Computed values

LAK on r2SCAN geometries run on amorphous In-Ga-Zn-O (In:Ga:Zn = 10:1:1), O atom (bonded to 4 In; 3.66 Å from the defect) at an O vacancy (charge +2; the missing O was bonded to 4 In; nearest metals In at 2.3 Å, In at 2.5 Å, In at 2.5 Å, In at 3.1 Å and In at 3.6 Å) (remark: such values missed their lab check; a learned potential made the glass) finished: oxygen-17 quadrupolar coupling C_Q = -1.25 MHz
HSE06 on r2SCAN geometries run on amorphous In-Ga-Zn-O (In:Ga:Zn = 1:3:6), O atom (bonded to 1 In and 3 Zn; 2.79 Å from the defect) at an O vacancy with one H 4.0 Å away (charge -1; as H on metal; the missing O was bonded to 2 Ga and 2 Zn; the metals nearest to the vacant site are Ga at 1.3 Å, Zn at 1.8 Å, Zn at 2.0 Å, Zn at 3.1 Å and Ga at 3.6 Å) (remark: such values missed their lab check; a learned potential made the glass; metals trap two of the electrons, and in HSE06 such forms are almost never as stable as charge +1; includes a lasting rearrangement of the glass) finished: oxygen-17 quadrupolar coupling C_Q = 3.89 MHz
DFT-r2SCAN run on amorphous In-Ga-Zn oxide (In:Ga:Zn = 3:2:1), O atom (bonded to 2 In and 1 Ga; 2.78 Å from the defect) at interstitial H (charge -1; as a hydroxyl; nearest metals Ga at 2.4 Å, In at 2.8 Å, In at 3.0 Å, In at 3.2 Å and Ga at 3.2 Å) (remark: such values missed their lab check; a learned potential made the glass; it may ionize in a larger cell; metals trap two of the electrons, and in HSE06 such forms are almost never as stable as charge +1; includes a lasting rearrangement of the glass) finished: oxygen-17 quadrupolar coupling C_Q = 5.61 MHz, η_Q = 0.71
HSE06 on r2SCAN geometries run on amorphous In-Zn mixed oxide with a molar In-to-Zn ratio of 1:5, O atom (bonded to 4 Zn; 3.07 Å from the defect) at an O vacancy holding one H (charge +1; as H on metal; the missing O was bonded to 1 In and 3 Zn; nearest metals In at 2.0 Å, Zn at 2.1 Å, Zn at 2.3 Å, Zn at 3.1 Å and Zn at 3.2 Å) (remark: such values missed their lab check; a learned potential made the glass) finished: oxygen-17 quadrupolar coupling C_Q = 1.89 MHz
LAK on r2SCAN geometries run on amorphous In-Zn mixed oxide with a molar In-to-Zn ratio of 1:2, O atom (bonded to 2 In and 2 Zn; 2.08 Å from the defect) at an O vacancy holding two H (charge +2; as one H on metal and a hydroxyl; the missing O was bonded to 2 In and 2 Zn; nearest metals In at 2.1 Å, Zn at 2.1 Å, Zn at 2.4 Å, In at 2.8 Å and Zn at 3.0 Å) (remark: such values missed their lab check; a learned potential made the glass) finished: oxygen-17 quadrupolar coupling C_Q = 3.02 MHz
LAK on r2SCAN geometries run on amorphous Ga-Zn mixed oxide with a molar Ga-to-Zn ratio of 1:1, O atom (bonded to 3 Ga; 3.22 Å from the defect) at interstitial H (charge -1; as a hydroxyl; nearest metals Zn at 2.4 Å, Ga at 2.5 Å, Ga at 2.6 Å, Zn at 2.7 Å and Ga at 3.0 Å) (remark: such values missed their lab check; a learned potential made the glass; metals trap two of the electrons; includes a lasting rearrangement of the glass) finished: oxygen-17 quadrupolar coupling C_Q = 4.23 MHz
DFT-r2SCAN run on amorphous In-Ga mixed oxide with a molar In-to-Ga ratio of 2:1, O atom (bonded to 3 In and 1 Ga; 3.33 Å from the defect) at interstitial H (charge -1; as H on metal; nearest metals Ga at 1.7 Å, In at 1.9 Å, Ga at 3.0 Å, In at 3.2 Å and In at 3.4 Å) (remark: such values missed their lab check; a learned potential made the glass; the structure isn't a minimum in HSE06; usually not the lowest form at this charge) finished: oxygen-17 quadrupolar coupling C_Q = -1.92 MHz, η_Q = 0.89
HSE06 on r2SCAN geometries run on amorphous In-Ga oxide (In:Ga = 1:2), O atom (bonded to 3 Ga; 1.70 Å from the defect) at interstitial H (charge +1; as a hydroxyl; nearest metals Ga at 2.3 Å, Ga at 2.7 Å, In at 2.7 Å, Ga at 2.8 Å and Ga at 2.9 Å) (remark: such values missed their lab check; a learned potential made the glass; includes a lasting rearrangement of the glass; the sign means little, as η is near 1) finished: oxygen-17 quadrupolar coupling C_Q = 4.16 MHz